First-principles data

[r²SCAN] LiAuS [Fddd]: energy above hull = 0.0 meV/atom, cohesive energy = 3.48 eV/atom, density = 6.85 g/cm³, formation energy with spin-orbit coupling = -0.815 eV/atom